TiTaNbAl9 in Cm
functional: DFT (PBE)
remark: doubtful: it includes the strain energy of another functional's geometry
excess enthalpy over a mechanical mixture of C2/m TiNb2Al9 and C2/m TiTa2Al9: -0.296 meV atom⁻¹